First-principles data

Within PBE+D3(BJ), Li2Ga2Se3Te [R3m] (on the lattice of In2Ga2Se3Te) is found to have a density of states N(E) averaged over approximately EF ± 0.2 eV of 0.785 states/eV per atom. Within DFT-PBE, rock-salt hafnium nitride [Fm-3m] is found to have a density of states N(E) averaged over approximately EF ± 0.2 eV of 0.316 states/eV per atom and an average electron speed at the Fermi level of 10.54 10⁵ m/s. Within DFT-PBE, Ti2Fe4PbC [R-3m] is found to have a density of states N(E) averaged over approximately EF ± 0.2 eV of 0.912 states/eV per atom, a DOS spin polarization near EF of -37.20 % and a largest atomic spin magnetic moment of 0.972 μ_B. Within DFT-PBE, V2GaN [P6_3/mmc] (+2% uniaxial strain along [0001]) is found to have a density of states N(E) averaged over approximately EF ± 0.2 eV of 0.803 states/eV per atom, a strain-induced change in total energy of 2.923 meV per atom and a uniaxial normal stress (compression negative) of 3.722 GPa.